K5CrO4F2 in Amm2 / r2SCAN+U / effective mass of electrons 7.60 m0